First-principles data

We ran rev-vdW-DF2//r2SCAN+rVV10 on the reaction Ru(CO)3(dmbd·H)* + H2 → RuH(CO)3* + dmbd·H2 on TiN(111), with a full layer of O in the places of the next N, and H on one O in three, carrying the product of O-H* + Ru(dmbd)(CO)3 → O-Ru(CO)3(dmbd·H)* (0.93 nm² cell) (remark: not checked against measurements; the reference surface relaxed to a lower form) and found that its reaction energy between isolated reactants and isolated products is 0.31 eV. When the reaction O-[C3H9Si]* + Y(MeCp)3 → O-Y(MeCp)2* + [C3H9Si]MeCp (Y(MeCp)3 = tris(methylcyclopentadienyl)yttrium) at a full inhibitor layer of (dimethylamino)trimethylsilane (bound by SiMe3(NMe2) + H* → SiC3H9* + C2H7N; 2.8 per nm²), less one molecule per cell, on a-SiO2 slab with 4.1 surface OH per nm² (1.45 nm² cell) is calculated with rev-vdW-DF2//r2SCAN+rVV10 (remark: not checked against measurements; one patch of a glass that a learned potential made; the slab has a lower form), the energy of the adsorbed products relative to the separated reactants is 0.52 eV and the reaction energy between isolated reactants and isolated products is 0.22 eV.